First-principles data

According to MACE-MPA-0 (machine-learned potential), Co_Ir^{0} in IrCo3 (P-6m2, no. 187) (36-atom cell, Co-rich growth conditions) has a ΔE_f of 0.01 eV.